We ran r2SCAN meta-GGA on an interstitial fluorine atom in monoclinic HfO₂ (spin magnetic moments of 2 and 1 μB in charge states +1 and 0, respectively, metastable in charge state 0) (remark: the same atoms are lower as another defect; one charge would lose its carrier to a band; the host also self-traps holes; from an extrapolated curve; such barriers missed their lab check, and real ones can be far lower) and found that its ΔE_b for hole capture, q = 0 (classical, from potential energy curves along the configuration coordinate) is 0.26 eV and its non-radiative hole-capture barrier by Marcus theory, starting from charge state 0 is 0.27 eV.

When a chromium atom occupying a gallium lattice site in beta-Ga₂O₃ (at the Ga site with 4 O neighbors (average distance 1.84 Å), spin moment 1 μB in the +2 charge state and 2 μB in the +1 charge state, with the +1 charge state in a metastable structure) is calculated with HSE06 hybrid DFT (remark: the host also self-traps holes; such barriers missed their lab check, and real ones can be far lower), the ΔE_b for hole capture, q = +1 (classical, from potential energy curves along the configuration coordinate) is 0.00 eV and the non-radiative hole-capture barrier by Marcus theory, starting from charge state +1 is 0.00 eV.

We ran r2SCAN meta-GGA on an interstitial hydrogen atom paired with a gallium atom occupying a silicon lattice site in alpha-quartz O₂Si (M_tot = 0 μ_B at q = 0, M_tot = 1 μ_B at q = -1) (remark: it has rearranged away from the named sites; one charge is never the lowest (negative U); one vibration describes it poorly; from an extrapolated curve; such barriers missed their lab check, and real ones can be far lower) and found that its classical barrier for electron capture at charge state 0 (configuration-coordinate diagram) is 1.10 eV, its activation barrier for capture of an electron at charge 0, Marcus model is 0.50 eV and its non-radiative hole-capture barrier by Marcus theory, starting from charge state -1 is 1.35 eV.

When an oxygen-site vacancy paired with an indium-site vacancy in GaInO₄Zn (No. 10) (cation-ordered, In site with 6 O neighbours (mean 2.19 Å) and O site with 3 In + 1 Zn neighbours (mean 2.12 Å), moment 1 μB in charge state 0 and 0 μB in charge state -1) is calculated with DD-r²SCAN (remark: such barriers missed their lab check, and real ones can be far lower), the classical barrier for electron capture at charge state 0 (configuration-coordinate diagram) is 0.19 eV, the activation barrier for capture of an electron at charge 0, Marcus model is 0.23 eV and the non-radiative hole-capture barrier by Marcus theory, starting from charge state -1 is 0.06 eV.

When a cobalt atom occupying a silicon lattice site in 4H-CSi (No. 186) (at the h site of Si, total magnetic moment 1 μ_B for q = 0 and 2 μ_B for q = -1, metastable configuration for q = -1) is calculated with r2SCAN meta-GGA (remark: from an extrapolated curve; such barriers missed their lab check, and real ones can be far lower), the classical barrier for electron capture at charge state 0 (configuration-coordinate diagram) is 0.74 eV and the ΔE_b for hole capture, q = -1 (classical, from potential energy curves along the configuration coordinate) is 0.78 eV.

We ran HSE06 hybrid DFT on interstitial Mn in diamond cubic Si (Fd-3m) (net spin 4 μB at charge +1 and 3 μB at charge 0) (remark: the carrier changes its orbital on the way; from an extrapolated curve; such barriers missed their lab check, and real ones can be far lower) and found that its classical barrier for electron capture at charge state +1 (configuration-coordinate diagram) is 0.05 eV.

When Os on Al's site in alpha-Al2O3 (R-3c) (net spin 1 μB at charge -2 and 0 μB at charge -3) is calculated with DD-r²SCAN (remark: one charge is never the lowest (negative U); a lower electronic state was found; the carrier changes its orbital on the way; one vibration describes it poorly; such barriers missed their lab check, and real ones can be far lower), the classical barrier for electron capture at charge state -2 (configuration-coordinate diagram) is 0.57 eV, the activation barrier for capture of an electron at charge -2, Marcus model is 0.15 eV and the non-radiative hole-capture barrier by Marcus theory, starting from charge state -3 is 2.40 eV.

When a substitutional tantalum impurity in α-Ge (M_tot = 1 μ_B at q = 0, M_tot = 2 μ_B at q = -1) is calculated with HISS (remark: from an extrapolated curve; such barriers missed their lab check, and real ones can be far lower), the ΔE_b for hole capture, q = -1 (classical, from potential energy curves along the configuration coordinate) is 1.55 eV.